Simulation summary

PBEsol run on rhombohedral Co9Ta2Ti (R3m) finished: volume per atom = 11.4 Å^3/atom
r2SCAN run on orthorhombic NbSi2Ti3 (Cmme) finished: volume per atom = 15.6 Å^3/atom
HSE06 run on LaSc3As4S4 (Pm) finished: volume per atom = 20.6 Å^3/atom
PBEsol run on rhombohedral CuGa4Ru3 (R-3m) finished: volume per atom = 13.3 Å^3/atom